DFT results

Within PET-MAD-S 1.6+D3(BJ) (machine-learned potential), C₇H₆N₄Te₃ (P1̄, No. 2) is found to have a frequency of the lowest Γ-point optical mode (negative values denote imaginary frequencies) of 26.96 1/cm. SnVS2Se2 (P-3m1) was studied in LDA, where its frequency of the lowest Γ-point optical mode (negative values denote imaginary frequencies) equals 33.41 1/cm. Mo₄CoPt₂Ni (Amm2, No. 38) was studied in MACE-MPA-0 (machine-learned potential), where its frequency of the lowest Γ-point optical mode (negative values denote imaginary frequencies) equals 65.38 1/cm. LiSr2AuO4 (P4/mmm) was studied in vdW-DF2, where its frequency of the lowest Γ-point optical mode (negative values denote imaginary frequencies) equals 92.53 1/cm. ScAg₂O₄ (I4₁/a, No. 88) was studied in MACE-MPA-0 (machine-learned potential), where its frequency of the lowest Γ-point optical mode (negative values denote imaginary frequencies) equals 120.6 1/cm. Within rVV10, C6N6O3 (P21/c) (at 6 GPa) is found to have a frequency of the lowest Γ-point optical mode (negative values denote imaginary frequencies) of 31.13 1/cm. Within vdW-DF-C09, tetrafluoromethane (C2/c, No. 15) (at 2 GPa) is found to have a frequency of the lowest Γ-point optical mode (negative values denote imaginary frequencies) of 54.68 1/cm. Au4Ge (I4/m) was studied in PBEsol, where its frequency of the lowest Γ-point optical mode (negative values denote imaginary frequencies) equals 55.99 1/cm. BaZrN₂ (R3̄m, No. 166) was studied in LDA, where its frequency of the lowest Γ-point optical mode (negative values denote imaginary frequencies) equals 68.90 1/cm. La₄SnPTe₂ (P2/m, No. 10) was studied in SevenNet-0 (machine-learned potential), where its frequency of the lowest Γ-point optical mode (negative values denote imaginary frequencies) equals 46.26 1/cm. In₃Al₂P₃As₂ (R3m, No. 160) was studied in PET-OMAD-S (machine-learned potential), where its frequency of the lowest Γ-point optical mode (negative values denote imaginary frequencies) equals 36.25 1/cm. Within EAM (force field), CuCo (Pmma, No. 51) is found to have a frequency of the lowest Γ-point optical mode (negative values denote imaginary frequencies) of 117.4 1/cm. Zr₆C₂O (P4₂/mnm, No. 136) was studied in PBEsol, where its frequency of the lowest Γ-point optical mode (negative values denote imaginary frequencies) equals 55.87 1/cm. MgInAlTe4 (I-4) was studied in LDA, where its frequency of the lowest Γ-point optical mode (negative values denote imaginary frequencies) equals 53.04 1/cm. C₅H₁₀N₂NiO₈ (P1̄, No. 2) was studied in rVV10, where its frequency of the lowest Γ-point optical mode (negative values denote imaginary frequencies) equals 48.38 1/cm. Sn4Si7C (P3m1) was studied in GFN1-xTB (tight binding), where its frequency of the lowest Γ-point optical mode (negative values denote imaginary frequencies) equals -154.6 1/cm. Within PBEsol, Au₇Ni₂ (P3̄1m, No. 162) is found to have a frequency of the lowest Γ-point optical mode (negative values denote imaginary frequencies) of 51.21 1/cm. TiTaRh5Pt (Pmm2) was studied in HSE06, where its frequency of the lowest Γ-point optical mode (negative values denote imaginary frequencies) equals 115.9 1/cm. Within PET-OMAD-S (machine-learned potential), Be₂CdHgSe₄ (I4̄2m, No. 121) is found to have a frequency of the lowest Γ-point optical mode (negative values denote imaginary frequencies) of 53.52 1/cm. Mn₇CuN₂ (P4/mmm, No. 123) was studied in MACE-MPA-0 (machine-learned potential), where its frequency of the lowest Γ-point optical mode (negative values denote imaginary frequencies) equals 111.2 1/cm. Within PBEsol, SrLa₂TiO₆ (R3̄, No. 148) is found to have a frequency of the lowest Γ-point optical mode (negative values denote imaginary frequencies) of 113.4 1/cm, a mean electronic dielectric constant ε∞ of 5.057, a n∞ (orientational average) of 2.249 and a birefringence (ne − no) of -0.019. Within PET-OMat-S (machine-learned potential), SnGe₁₁ (C222, No. 21) is found to have a frequency of the lowest Γ-point optical mode (negative values denote imaginary frequencies) of 58.26 1/cm. Within MACE-MPA-0 (machine-learned potential), BaWPO6 (P312) is found to have a frequency of the lowest Γ-point optical mode (negative values denote imaginary frequencies) of 82.39 1/cm. Within SevenNet-l3i5 (machine-learned potential), Mg₆SnAl (P4/mmm, No. 123) is found to have a frequency of the lowest Γ-point optical mode (negative values denote imaginary frequencies) of 58.88 1/cm.